Calculated properties

Within r2SCAN-D4//ωB97X-D3(BJ), the gas-phase insertion WH2Cp2 + SiCl2 → WH(SiHCl2)Cp2 (remark: the same calculation in ωB97M-V missed its lab check on activation energies) is found to have an activation enthalpy at 298 K relative to the separated reactants on the singlet surface of 13.6 kJ/mol.